Calculated properties

[r²SCAN+rVV10] Si3N4(10-10) (β phase, clean surface + 2.3 adsorbed HBr per nm²), 1.32 nm² cell (remark: a rebuilt layer, which a real surface needn't reach; from a provisional projection): ICOHP(Br-Si), mean for added Br bonded to 1 Si = -6.97 eV, average Br–Si ICOBI of added Br atoms coordinated to 1 Si = 0.90